* GeSc<sub>2</sub>Se<sub>2</sub>S<sub>2</sub> (Imm2): PET-OMAD-S (machine-learned potential) formation energy -1.3 eV per atom
* SnGeO<sub>4</sub> (P-42<sub>1</sub>m): revTPSS (remark: doubtful: it includes the strain energy of another functional's geometry) formation energy -1.7 eV per atom
* In2SeS (R3m), sheet, 1 layer: DFT (LDA) (remark: doubtful: it includes the strain energy of another functional's geometry) formation energy -0.5 eV per atom
* HfTiSi<sub>6</sub>O<sub>16</sub> (C2): DFT (PBE) (remark: doubtful: it includes the strain energy of another functional's geometry) formation energy -2.9 eV per atom